Calculated properties

formula; symmetry; system; method; remark; substitution energy [eV]
MAX-phase GaMo₂C; -; F replacing C, on 1 of 8 sublattice sites; HSE06; doubtful: it includes the strain energy of another functional's geometry; 0.7
molybdenum dinitride (MoN₂); P-6m2, No. 187; Se replacing N, on 1 of 36 sublattice sites; vdW-DF2; -; 4.8
SnSi₆C₂Ge₅; P1, No. 1; P replacing Ge (site 1 of 5), on 1 of 10 sublattice sites; MACE-MPA-0 (machine-learned potential); doubtful: it relaxed to a cell whose proportions differ from the given one's by over 8%; -0.4
Cr₅Nb₃N₄; P4mm, No. 99; Fe replacing Cr (site 2 of 5), on 1 of 20 sublattice sites; SevenNet-0 (machine-learned potential); -; 0.4
In₄PAs₂Sb; I-42m, No. 121; Sn replacing In, on 1 of 16 sublattice sites; r2SCAN+rVV10; doubtful: it includes the strain energy of another functional's geometry; 1.1
SnPb₄STe₄; Cm, No. 8; As replacing Te (site 4 of 4), on 1 of 12 sublattice sites; SevenNet-0 (machine-learned potential); doubtful: it includes the strain energy of another functional's geometry; 0.8
Al₅W; P6₃22, No. 182; Re replacing W, on 1 of 6 sublattice sites; MACE-MPA-0 (machine-learned potential); -; -0.4
Cu₈Ru₃; C2/m, No. 12; Ag replacing Ru (next to 11 Cu and 1 Ru), on 1 of 9 sublattice sites; optPBE-vdW; doubtful: it includes the strain energy of another functional's geometry; -0.4
hexagonal GST-147; P-3m1, No. 164; Pd replacing Sb (site 2 of 2), on 1 of 16 sublattice sites; MACE-MPA-0 (machine-learned potential); doubtful: it includes the strain energy of another functional's geometry; 0.0
AlSc₅Y₂N₈; C2/m, No. 12; P replacing N (next to 4 Sc and 2 Y), on 1 of 16 sublattice sites; r2SCAN; -; 3.4
SnGe6Si; P3m1; As substituting for Ge (site 8 of 12), 1 in 36; PET-OMAD-S (machine-learned potential); -; 0.0
CaGa4O7; C2/c; Ge substituting for Ga (site 1 of 2), 1 in 8; r2SCAN+rVV10; doubtful: it includes the strain energy of another functional's geometry; 2.5
Au₃Pt; P-6m2, No. 187; Pd replacing Pt, on 1 of 9 sublattice sites; HSE06; -; -0.2
Ti2WAgAl8; P4mm; Cd substituting for Al (next to 8 Al and 4 W), 1 in 16; r2SCAN; doubtful: the cells may be in different spin or electronic states, so their differences needn't come from the stated change; 1.0
Ga₂PdRhLa; I-4m2, No. 119; Au replacing Pd, on 1 of 5 sublattice sites; HSE06; -; 0.9
ScIn4GaN6; P3; Al substituting for In (site 1 of 2), 1 in 12; PBEsol; -; -2.8
Ni₃RhFe₄; Pmma, No. 51; Pd replacing Rh, on 1 of 4 sublattice sites; r2SCAN; -; 0.1
Ta3Al2C; P4132; N substituting for C, 1 in 4; LAK; doubtful; -1.0
In₂ZnPd₃; P4/mmm, No. 123; Ni replacing Pd (next to 4 In, 6 Pd and 4 Zn), on 1 of 12 sublattice sites; r2SCAN; -; 1.0
tetragonal lanthanum vanadate; I4₁/amd, No. 141; Ta replacing La, on 1 of 6 sublattice sites; r2SCAN; -; 5.4
Ni₁₂Zr; C2/m, No. 12; Cu replacing Ni (12-fold site), on 1 of 24 sublattice sites; r2SCAN; -; 0.1
L1₂-ordered AgPt₃; -; Mo replacing Pt, on 1 of 24 sublattice sites; optB88-vdW; doubtful: it includes the strain energy of another functional's geometry; -0.3
Ga₂Zn₃Ge₃N₈; Cmm2, No. 35; Pb replacing Ga (site 1 of 2), on 1 of 4 sublattice sites; r2SCAN; -; 3.9
AuFe₃O; Cmcm, No. 63; N replacing O, on 1 of 6 sublattice sites; PBEsol; -; 1.2